Cu2TiTe3 (C2/m), interstitial Cu, in the growth that favours it most
functional: r2SCAN with HSE06 band edges
formation energy with the Fermi level at midgap: 0.59 eV

Sr6ScAl(BO3)6 (R-3)
functional: r2SCAN with HSE06 band edges
remark: only lower bounds
p-type pinning level above the valence band edge: 1.00 eV
n-type doping limit below the CBM: 1.68 eV

HZO (Pc, #7), Mg-H pair (Mg_Hf–H_i), ordered mixed crystal
functional: HSE06
remark: the host may rearrange around Mg_Hf–H_i(+1); the host may rearrange around Mg_Hf(0)
pairing energy for Mg_Hf (q = 0) + H_i (q = +1) ⇌ (Mg_Hf–H_i) (q = +1) (isolated defects minus complex): 0.84 eV

Ba2O6SrTe (R-3, #148), O self-interstitial (O_i)
functional: r2SCAN with HSE06 band edges
(+/0) charge transition level above the VBM: 1.00 eV
(+/0) charge transition level below the CBM: 4.28 eV
(0/2-) charge transition level above the VBM: 3.30 eV
(0/2-) charge transition level below the CBM: 1.98 eV

magnesium cadmium oxide (MgCd3O4) (Pmmm, #47), Cd self-interstitial (Cd_i)
functional: HSE06
remark: further charges may be stable
(2+/+) charge transition level above the VBM: 1.27 eV
(2+/+) charge transition level below the CBM: 0.01 eV
(+/0) charge transition level above the VBM: 1.29 eV
(+/0) charge transition level below the CBM: 0.00 eV

wurtzite beryllium oxide, N_i diffusion, q = -3
functional: HSE06
remark: this method missed its lab check
three-dimensional diffusion barrier: 2.91 eV

MgHgSi2P4 (I-4), P vacancy
functional: r2SCAN with HSE06 band edges
remark: further charges may be stable
number of unpaired electrons per defect of charge +3: 0.00
number of unpaired electrons per defect of charge +1: 0.00
number of unpaired electrons per defect of charge 0: 1
number of unpaired electrons per defect of charge -1: 0.00

lutetium tungsten oxide (Lu6WO12) (R-3, #148), F replacing O (F_O), 18f (0.03, 0.22, 0.4)
functional: r2SCAN with HSE06 band edges
(+/0) charge transition level above the VBM: 3.52 eV
(+/0) charge transition level below the CBM: 0.80 eV

BiFS2Sr (P4/nmm, #129), H in an interstitial position (H_i), defect formation energy minimized over growth conditions
functional: r2SCAN+rVV10 with HSE06 band edges
remark: By its imaginary polar vibration the perfect crystal would distort at 0 K, and these numbers are for the undistorted form
formation energy with the Fermi level at midgap: 0.35 eV

Ba2O7Si2Zn (C2/c, #15), Si-on-Zn antisite (Si_Zn), defect formation energy minimized over growth conditions
functional: r2SCAN with HSE06 band edges
remark: further charges may be stable
defect formation energy at the valence band maximum (q = +2): -5.89 eV
defect formation energy at the valence band maximum (q = +1): -0.86 eV
defect formation energy at the valence band maximum (q = 0): 3.46 eV

c-boron nitride, Mg-Si pair (Mg_B–Si_B)
functional: r²SCAN
E(d = 3.61 Å) − E(nearest pair) for q = 0 (lowest found): 0.19 eV

PKU-5 (Al4B6O15), Ho on Al's site, site 9b at 0.02 0.77 0.06
functional: r2SCAN with HSE06 band edges
remark: 4f levels left out
(+/0) charge transition level above the VBM: 1.23 eV
(+/0) charge transition level below the CBM: 6.53 eV
(0/2-) charge transition level above the VBM: 6.54 eV
(0/2-) charge transition level below the CBM: 1.22 eV
(2-/4-) charge transition level above the VBM: 7.36 eV
(2-/4-) charge transition level below the CBM: 0.40 eV

potassium hexachlororuthenate(IV) (C2/m, #12), (11-1)-oriented surface, top layer KCl2, then Cl, from the bulk band edges
functional: HSE06
valence band maximum below the vacuum level: 6.91 eV

bixbyite indium(III) oxide, H replacing O (H_O)
functional: r2SCAN with HSE06 band edges
remark: further charges may be stable
(+/0) charge transition level below the CBM: 0.03 eV

AsSb3Se6 (P2_1/m, #11), (10-2)-oriented surface, top layer Se, then Se and SbAsSe3
functional: r2SCAN+rVV10
E_vac − E_F: 4.84 eV

Ca-Au-Zn compound CaAu5Zn (I-4m2, #119), (110)-oriented surface, top layer a half-occupied layer of Au, then AuZn
functional: r²SCAN
E_vac − E_F: 4.85 eV

barium indium phosphide (BaIn2P2) (P6_3/mmc, #194), (0001)-oriented surface, top layer a half-occupied layer of Ba, then P, from the bulk band edges
functional: r2SCAN+rVV10
remark: The ionisation energy lies outside the usual range, so it may be wrong
valence band maximum below the vacuum level: 1.17 eV

Ag2HgS4Si (Pmn2_1, #31), (120)-oriented surface, top layer Ag, then S, Hg (out of HgS), S (out of HgS) and S
functional: r²SCAN
vertical relaxation of surface silver (negative towards the centre of the slab): -0.54 Å

yttrium bismuth gallium sulfide (Y2BiGaS6) (P2_1/m, #11), (20-1)-oriented surface, top layer S, then Bi, from the bulk band edges
functional: r2SCAN+rVV10
CBM depth below vacuum: 4.33 eV

rock-salt strontium oxide, C replacing O (C_O)
functional: HSE06
remark: further charges may be stable
(4+/0) charge transition level above the VBM: 2.08 eV
(4+/0) charge transition level below the CBM: 2.72 eV
(0/-) charge transition level above the VBM: 3.37 eV
(0/-) charge transition level below the CBM: 1.42 eV
(-/2-) charge transition level above the VBM: 4.33 eV
(-/2-) charge transition level below the CBM: 0.47 eV

rock-salt potassium hydride, H vacancy (V_H) diffusion, q = +1
functional: RPA+ on r2SCAN's orbitals
migration barrier for a nearest-neighbor hop of 4.00 Å: 0.46 eV

Pb2(SO4)F2 (C2/c), (31-1) surface, ending in O (out of PbOF) over PbF (out of PbOF) and S
functional: r²SCAN
calculated E_g,surf: 4.25 eV

wurtzite AlN (P63mc), Be on Al's site next to Li on Al's site
functional: PBE0
pairing energy for Be_Al (q = 0) + Li_Al (q = +1) ⇌ (Be_Al–Li_Al) (q = +1) (isolated defects minus complex): 0.26 eV
pairing energy for Be_Al (q = 0) + Li_Al (q = 0) ⇌ (Be_Al–Li_Al) (q = 0) (isolated defects minus complex): 0.31 eV
pairing energy for Be_Al (q = -1) + Li_Al (q = 0) ⇌ (Be_Al–Li_Al) (q = -1) (isolated defects minus complex): 0.38 eV
pairing energy for Be_Al (q = -1) + Li_Al (q = -1) ⇌ (Be_Al–Li_Al) (q = -2) (isolated defects minus complex): -0.11 eV
pairing energy for Be_Al (q = -1) + Li_Al (q = -2) ⇌ (Be_Al–Li_Al) (q = -3) (isolated defects minus complex): -1.11 eV

LaCuGe2 (Cmcm)
functional: r²SCAN
heat of formation: -0.68 eV atom⁻¹

Pr-Cu-Sn compound PrCuSn2 (Cmcm, #63), (131)-oriented surface, top layer Cu, then Sn
functional: r²SCAN
γ_surf: 0.65 J/m2

silver ruthenium oxide (AgRuO3) (R-3, #148), (10-14)-oriented surface, top layer O, then O and RuO, from the bulk band edges
functional: HSE06
valence band maximum below the vacuum level: 6.58 eV

BaAl2Si2O8 (P-3), (10-11) surface, ending in AlO over O, from the bulk band edges
functional: r²SCAN
valence band maximum below the vacuum level: 7.84 eV

NbCoRuPt (Pmmm)
functional: r²SCAN
volume: 14.2 Å³/atom

gallium aluminum antimonide (Ga7AlSb8) (F-43m, #216), Ga vacancy (V_Ga), Wyckoff site 4a, (x, y, z) = (0, 0, 0), atomic chemical potentials minimizing the defect formation energy
functional: r2SCAN+rVV10 with HSE06 band edges
defect formation energy at the valence band maximum (q = 0): 1.97 eV
defect formation energy at the valence band maximum (q = -1): 1.99 eV
defect formation energy at the valence band maximum (q = -3): 3.09 eV

niobium oxide dibromide (C2, #5), neutral O vacancy (V_O), under oxygen-rich conditions
functional: r2SCAN+rVV10
formation energy: 5.39 eV

manganese tantalum sulfide (MnTa4S8) (P6_3/mmc, #194)
functional: r²SCAN
volume: 18.7 Å³/atom

inverse spinel nickel aluminate (Imma, #74), neutral Ni vacancy (V_Ni), under nickel-rich conditions
functional: r2SCAN+U
formation energy: 4.60 eV